DFT (r2SCAN) run on alpha-zirconium oxyphosphate finished: bulk modulus = 87 GPa